Simulation summary

Calculations on YbLu3O4Cl4 in Pm with HSE06+D3(BJ) (remark: doubtful: it includes the strain energy of another functional's geometry) yield a ΔH$_{mix}$ relative to YbOCl (R$\bar{3}$m) and LuOCl (R$\bar{3}$m) of 0.026 meV atom⁻¹.

With r²SCAN-L, we obtain for Yb$_3$LuO$_4$Cl$_4$ in Pm (remark: doubtful: it includes the strain energy of another functional's geometry) a ΔH$_{mix}$ relative to YbOCl (R$\bar{3}$m) and LuOCl (R$\bar{3}$m) of -0.119 meV atom⁻¹.

With rev-vdW-DF2, we obtain for YbLuO$_2$Cl$_2$ in P2/m a ΔH$_{mix}$ relative to YbOCl (R$\bar{3}$m) and LuOCl (R$\bar{3}$m) of -0.087 meV atom⁻¹.